Simulation summary

- monoclinic CoIr₂Ge₄ (space group C2/m): GGA-PBEsol bulk elastic modulus 138 GPa
- tetragonal Cr₇V (space group I4/mmm): PET-OMat-S (machine-learned potential) bulk elastic modulus 216 GPa
- tetragonal RuTaO₄ (space group I4₁md): MACE-MPA-0 (machine-learned potential) bulk elastic modulus 239 GPa
- trigonal Ru₂SrO₆ (space group P3̄1m): GGA-PBEsol bulk elastic modulus 101 GPa
- monoclinic InAlSc₂N₄ (space group Pm): GAM bulk elastic modulus 135 GPa
- anti-CdI2-type Ta₂C: MACE-MPA-0 (machine-learned potential) bulk elastic modulus 296 GPa
- tetragonal PtCoFe (space group I4mm): GGA-PBEsol bulk elastic modulus 231 GPa
- monoclinic GaAl₃NPAs₂ (space group Cm): PET-MAD-S 1.6 (machine-learned potential) bulk elastic modulus 93 GPa